Computed values

crystal & method & remark & base-10 logarithm of the desorption rate constant in s⁻¹ at 200 °C & base-10 logarithm of the desorption rate constant in s⁻¹ at 300 °C & base-10 logarithm of the desorption rate constant in s⁻¹ at 400 °C \\
\hline
(CH3)2NNH2/Mo(110) & detailed balance with unit sticking on rev-vdW-DF2 & this method missed its lab check on binding energies & -0.2 & 3.0 & 5.1 \\
cyclo-CH2CH2CH2CH2CHCH adsorbed on Ru(10-15) & detailed balance with unit sticking on rev-vdW-DF2 & this method missed its lab check on binding energies & -3.2 & 0.3 & 2.8 \\